DFT results

Q: What does r2SCAN give for cubic MoMn4Zn in F-43m?
A: The abs. cross section per particle volume (small sphere in water, 400–700 nm) is 10 μm²/μm³ and the abs. cross section per particle volume (small sphere in water, 700–1350 nm) is 2.8 μm²/μm³.